Computed values

| Compound | Symmetry | Functional | Energy of formation [eV/atom] |
|---|---|---|---|
| Ba₂CaTe₃ | P3̄m1 | vdW-DF-cx | -1.88 |